Formula; Symmetry; Method; Energy above the mixture of competing phases (RPA) [meV per atom]
N2NiRb; P4/mmm; the RPA on the rivals' mixture (on r2SCAN's orbitals); 119
BiCa6O6; I4/mmm; the RPA on the rivals' mixture (on r2SCAN's orbitals); 122
Sn2Sb2Se5; P-3m1; the RPA on the rivals' mixture (on r2SCAN's orbitals); 45
Ni2MnS3; P-3m1; the RPA on the rivals' mixture (on r2SCAN's orbitals); 29